Simulation summary

1. ferroelectric LiNbO3 (space group R3c): r2SCAN meta-GGA bulk modulus B0 117 GPa; vs measured: bulk modulus = 112 GPa